DFT results

## Ti2Ga (Cmcm)
r2SCAN+SOC results
near-Fermi-level density of states (DOS, window half-width ≈ 0.4 eV): 0.935 states/eV per atom

## K2Pd3Te4 (Fmmm), (001) surface plane, 13.5 Å film
HISS results
EA: 2.97 eV

## TaWMoSe6 (Cm), neutral Mo-on-Se antisite (site 3 of 6), 27-atom cell, from the pure elements
HSE results
remark: doubtful: it includes the strain energy of another functional's geometry
formation enthalpy: 4.11 eV

## Sr2Zn6Sn3 (P31m), neutral Sn vacancy, 33-atom cell
rMS-RPBEl results
near-Fermi-level density of states (DOS, window half-width ≈ 0.4 eV): 0.312 states/eV per atom

## Pb3Sn2SeTe4 (I4/mmm), (100) surface, 4.5 Å film
HISS results
EA: 3.52 eV

## ordered Ba0.5Sr0.5F (R-3m), (11-20) surface plane, 4.4 Å film
r²SCAN results
mean NN distance: 2.410 Å
geometric slab thickness excluding atomic radii: 2.458 Å
closest atom–atom distance: 2.359 Å

## CaAg2Zn2 (I4/mmm)
PET-MAD-S 1.6 (machine-learned potential) results
C44: 19.71 GPa
Hill-averaged Poisson ratio: 0.388
polycrystalline longitudinal sound velocity: 3.417 km/s
transverse sound velocity v_t of the polycrystalline aggregate: 1.464 km/s
Θ_D (elastic): 180.7 K

## Mn2Fe (C2/m), (110) surface plane, 11.7 Å film
SevenNet-0 (machine-learned potential) results
surface energy γ: 2.27 J m⁻²

## HfNb2Al4 (I4/mmm)
GGA-PBEsol results
mean atomic volume: 17.2 A^3/atom

## pentavanadium octasulfide (C2/m), Ag dopant on a vanadium site (site 3 of 3), 1 in 10
MACE-MPA-0 (machine-learned potential) results
substitution energy: 3.40 eV

## BaInAs (Pnma), P dopant on an As site, 12.5% P
r²SCAN results
near-Fermi-level density of states (DOS, window half-width ≈ 0.4 eV): 0.171 states/eV per atom

## MnRuCoGa (F-43m), (110) surface plane, 8.2 Å film
HSE results
near-Fermi-level density of states (DOS, window half-width ≈ 0.2 eV): 0.355 states/eV per atom
spin polarisation of the electronic states near the Fermi level: -14.56 %
largest local spin magnetic moment μ_spin: 4.132 μB

## Ti3In3Al2 (P-62m), (10-10) surface plane, 19.2 Å film
r²SCAN results
surface energy γ: 1.37 J m⁻²

## Pt2Pd (I4/mmm), Ni dopant on a Pt site, 1 in 18
GGA-PBEsol results
near-Fermi-level density of states (DOS, window half-width ≈ 0.4 eV): 1.562 states/eV per atom
spin polarisation of the electronic states near the Fermi level: -5.48 %
largest local spin magnetic moment μ_spin: 0.785 μB

## Zr5Te4 (I4/m), (001) surface, 5.7 Å film
LDA results
remark: doubtful: it includes the strain energy of another functional's geometry
surface energy γ: 1.35 J m⁻²

## Ti3Sn (I4/mmm)
GGA-PBEsol results
near-Fermi-level density of states (DOS, window half-width ≈ 0.2 eV): 1.122 states/eV per atom
mean Fermi velocity ⟨v_F⟩: 2.272 10⁵ m/s

## ordered Ta0.5Nb0.5Mo (Cmm2)
GGA-PBEsol results
near-Fermi-level density of states (DOS, window half-width ≈ 0.2 eV): 0.672 states/eV per atom
mean Fermi velocity ⟨v_F⟩: 5.979 10⁵ m/s

## RhPt3 (Pm-3m)
GGA-PBEsol results
near-Fermi-level density of states (DOS, window half-width ≈ 0.4 eV): 1.569 states/eV per atom

## L12 TiIr3 (Pm-3m), (311) surface plane, 4.6 Å film
GGA-PBEsol results
surface energy γ: 3.41 J m⁻²

## K2BaThS4 (P2/m), neutral Ba vacancy, 32-atom cell
HSE results
theoretical widest DOS gap near the Fermi level E_F: 2.774 eV
theoretical highest occupied to lowest unoccupied eigenvalue gap: 0.000 eV
total magnetic moment per cell: 2 μB
largest local spin magnetic moment μ_spin: 0.340 μB

## nickel disulphide (Pnnm), (100) surface plane, 4.5 Å film
PBEsol+DMFT results
largest persistent d-electron local moment in the paramagnet: 0.331 μB
maximum instantaneous local moment of a d shell: 1.063 μB
mass enhancement m*/m: 1.711

## dithallium triselenide (P-1), As dopant on a Se site (site 2 of 2), 1 in 18
HSE results
theoretical widest DOS gap near the Fermi level E_F: 0.398 eV
theoretical highest occupied to lowest unoccupied eigenvalue gap: 0.398 eV
total magnetic moment per cell: 0.999 μB
largest local spin magnetic moment μ_spin: 0.264 μB

## La3YSb4 (Cmmm)
r²SCAN results
length of lattice vector a: 9.158 Å
length of lattice vector b: 12.95 Å
unit cell dimension c: 4.583 Å

## Zr4GaSi (P4/mcc), (101) surface, 8.3 Å film
HSE results
remark: doubtful: it includes the strain energy of another functional's geometry
surface energy γ: 1.99 J m⁻²